| Formula | Symmetry | System | Theory | Remark | Calculated band-gap energy [eV] |
|---|---|---|---|---|---|
| BaIrO₅ | P-1, #2 | (010)-oriented surface, 11.6 Å thin film | HSE12s | doubtful | 0.36 |